Computed values

Compound & Symmetry & Case & Functional & Mean W 4f7/2 BE (with core hole) [eV] & Range of W 4f7/2 core-level binding energies across sites [eV] \\
\hline
Ag$_2$WO$_4$ (silver tungstate) & P$\bar{1}$, #2 & element: W & r2SCAN, with a core hole & 33.43 & 0.12 \\